DFT results

Crystal  Symmetry  System  Method  Calculated energy gap [eV]
monoclinic Pb3Sn3SeS5  #8  (100)-plane biaxial strain: +1.5%  HSE  1.0